Pd3Rb2S4 [Fddd], neutral vacant S site (Va_S) by DFT-r2SCAN -> M_tot(with vacancy) − M_tot(pristine) 0.00 μB
Pd6Sc5Ca [P4/mmm], neutral vacant Sc site (Va_Sc) by DFT-r2SCAN -> M_tot(with vacancy) − M_tot(pristine) 0.00 μB
TiVGaC [P63mc], neutral Ga vacancy by DFT-r2SCAN -> M_tot(with vacancy) − M_tot(pristine) 0.80 μB
Ga18NiNd4 [I4/mmm], neutral vacant Ni site (Va_Ni) by DFT-r2SCAN (remark: 4f moments left out) -> M_tot(with vacancy) − M_tot(pristine) 0.00 μB
thiospinel magnesium thiochromite, neutral vacant Cr site (Va_Cr) by DFT-r2SCAN -> M_tot(with vacancy) − M_tot(pristine) -6 μB
Sn2Mn3Cu3Li4O16 [Cm], neutral vacant O site (Va_O) by DFT-r2SCAN -> M_tot(with vacancy) − M_tot(pristine) 1.68 μB
HgIn4Te2Se [P2/m], neutral In vacancy by r²SCAN+rVV10 -> M_tot(with vacancy) − M_tot(pristine) 0.00 μB
RbSr2BiO5 [Immm], neutral Bi vacancy by DFT-r2SCAN -> M_tot(with vacancy) − M_tot(pristine) 1 μB
Mg2InAsN4 [Pmn21], neutral N vacancy by DFT-r2SCAN -> M_tot(with vacancy) − M_tot(pristine) 1 μB
Ir2PrSi [I4_1/amd], neutral vacant Pr site (Va_Pr) by DFT-r2SCAN (remark: 4f moments left out) -> M_tot(with vacancy) − M_tot(pristine) 0.00 μB
Li2CuO2 [Immm], neutral O vacancy by r²SCAN+U -> M_tot(with vacancy) − M_tot(pristine) 2 μB
BeHgS2 [I-42d], neutral vacant S site (Va_S) by DFT-r2SCAN -> M_tot(with vacancy) − M_tot(pristine) 0.00 μB
ferrous titanate [Cc], neutral vacant O site (Va_O) by r²SCAN+U -> M_tot(with vacancy) − M_tot(pristine) 0.00 μB
InTlHo [Cmmm], neutral vacant Tl site (Va_Tl) by DFT-r2SCAN (remark: 4f moments left out) -> M_tot(with vacancy) − M_tot(pristine) 0.00 μB
Na4BaTi2Si10B2O30 [P-1], neutral O vacancy by DFT-r2SCAN -> M_tot(with vacancy) − M_tot(pristine) 0.00 μB
Al2ZnSiN4 [I-42m], neutral vacant N site (Va_N) by DFT-r2SCAN -> M_tot(with vacancy) − M_tot(pristine) 1 μB
BaLiN [Pnma], neutral vacant N site (Va_N) by DFT-r2SCAN -> M_tot(with vacancy) − M_tot(pristine) 0.00 μB
La6SbBr8 [R-3], neutral vacant Br site (Va_Br) by r²SCAN+rVV10 -> M_tot(with vacancy) − M_tot(pristine) 0.00 μB
Mo3BaSe3 [P6_3/m], neutral vacant Se site (Va_Se) by DFT-r2SCAN -> M_tot(with vacancy) − M_tot(pristine) 0.00 μB
Fe3MnZr2 [P6_3/mmc], neutral vacant Mn site (Va_Mn) by DFT-r2SCAN -> M_tot(with vacancy) − M_tot(pristine) -2.76 μB
Zn3N2 [Ia-3], neutral Zn vacancy by DFT-r2SCAN -> M_tot(with vacancy) − M_tot(pristine) 0.00 μB
Cu2CaS2 [P-3m1], neutral vacant Cu site (Va_Cu) by DFT-r2SCAN -> M_tot(with vacancy) − M_tot(pristine) 0.00 μB
Au2Zr [I4/mmm], neutral vacant Zr site (Va_Zr) by DFT-r2SCAN -> M_tot(with vacancy) − M_tot(pristine) -2.75 μB
CdMg3Te4 [P-43m], neutral vacant Mg site (Va_Mg) by r²SCAN+rVV10 -> M_tot(with vacancy) − M_tot(pristine) 0.00 μB